When manganese nickel silver phosphide (Mn3Ni2AgP3) in No. 38 (under biaxial strain of +1.6% in the (001) plane) is calculated with r2SCAN meta-GGA, the magnetic moment is 1.10 μB per atom.
We ran HSE06@PBE on barium calcium tungsten sulfide (Ba2CaWS6) in No. 87 and found that its calculated lowest direct band-gap energy E_dir is 1.406 eV.